First-principles data

Nb<sub>3</sub>VS<sub>8</sub> (P-6m2, no. 187) was studied in r2SCAN+D3(BJ), where its bulk modulus equals 52 GPa. Within PET-MAD-S 1.6 (machine-learned potential), Ta<sub>3</sub>MoC<sub>4</sub> (I4/mmm, no. 139) is found to have a bulk modulus of 278 GPa. Within MACE-MPA-0 (machine-learned potential), PtCo<sub>4</sub>Ni (P3m1, no. 156) is found to have a bulk modulus of 206 GPa. Within MACE-MPA-0 (machine-learned potential), CsPbInCl<sub>6</sub> (P312, no. 149) is found to have a bulk modulus of 9 GPa. lead metastannate (R-3, no. 148) was studied in DFT-r2SCAN, where its bulk modulus equals 36 GPa. Within EAM (force field), PtPd<sub>3</sub>Co<sub>4</sub> (I4/mmm, no. 139) is found to have a bulk modulus of 204 GPa. Within MACE-MPA-0 (machine-learned potential), La<sub>6</sub>C<sub>2</sub>BiSb (Fm-3m, no. 225) is found to have a bulk modulus of 55 GPa. Y2PtZn (P4/mmm) was studied in DFT-HSE06, where its bulk modulus equals 85 GPa. ordered HgS<sub>0.25</sub>Te<sub>0.75</sub> (R3m, no. 160) was studied in Stillinger-Weber (force field), where its bulk modulus equals 47 GPa. niobium disulfide (Pa-3, no. 205) was studied in DFT (LDA), where its bulk modulus equals 138 GPa. In experiments on NbS2 (phase not stated), the bulk modulus is 57 GPa. Within DFT-PBEsol, Mg<sub>3</sub>Cd<sub>2</sub>ZnTe<sub>6</sub> (P3m1, no. 156) is found to have a bulk modulus of 39 GPa. Zr<sub>2</sub>PtIr<sub>3</sub>Si<sub>4</sub> (P-4m2, no. 115) was studied in DFT-HSE06, where its bulk modulus equals 228 GPa. Within DFT-HSE06, Ti<sub>5</sub>WRe<sub>4</sub> (P4/mmm, no. 123) (P = 4 GPa) is found to have a bulk modulus of 250 GPa. YAuSi (P6<sub>3</sub>/mmc, no. 194) (using the YCuSi cell parameters) was studied in DFT-HSE06, where its bulk modulus equals 157 GPa. CaPtPdGe<sub>2</sub> (I-4m2, no. 119) was studied in DFT-HSE06, where its bulk modulus equals 98 GPa. Within DFT-PBEsol, Ba2RuHgN (No. 123) is found to have a bulk modulus of 64 GPa. Within DFT-r2SCAN, BaMoV2O8 (P-3m1) is found to have a bulk modulus of 71 GPa. Within PET-MAD-S 1.6 (machine-learned potential), Mg4Pd3Zn (R-3m) is found to have a bulk modulus of 82 GPa. Within DFT-PBEsol, HfCu<sub>4</sub>Zn (F-43m, no. 216) is found to have a bulk modulus of 155 GPa. Within DFT-r2SCAN, SrY<sub>2</sub>Se<sub>4</sub> (P2/m, no. 10) is found to have a bulk modulus of 43 GPa. Within MACE-MPA-0 (machine-learned potential), VWTa<sub>2</sub>C<sub>4</sub> (R-3m, no. 166) is found to have a bulk modulus of 347 GPa. TaV2C2 (Immm) was studied in PET-MAD-S 1.6 (machine-learned potential), where its bulk modulus equals 222 GPa. Ca<sub>2</sub>IrO<sub>4</sub> (I4/mmm, no. 139) was studied in SevenNet-l3i5 (machine-learned potential), where its bulk modulus equals 153 GPa. CoAg<sub>5</sub> (P4/mmm, no. 123) was studied in EAM (force field), where its bulk modulus equals 113 GPa.